DFT results

MACE-MPA-0+D3(BJ) (machine-learned potential) predicts that BiSb3Se3Te3 [R3m] (+0.8% biaxial strain in the (001) plane) has an atomic volume of 30 Å3/atom.
DFT-PBEsol gives CaMgHfGe2 [No. 65] an atomic volume of 20 Å3/atom.